Calculated properties

## Cr<sub>6</sub>N<sub>2</sub>AsP (space group I-42m, No. 121)
HSE12 results
density of states N(E) averaged over approximately E<sub>F</sub> ± 0.4 eV: 0.225 states/eV per atom
spin polarisation in the vicinity of the Fermi level: 63.38 %
largest on-site spin moment: 3.235 μB

## infinite-layer SrCuO<sub>2</sub> (space group P4/mmm, No. 123), Se at the Cu position, 1 in every 8 substituted
r2SCAN meta-GGA results
density of states N(E) averaged over approximately E<sub>F</sub> ± 0.4 eV: 0.223 states/eV per atom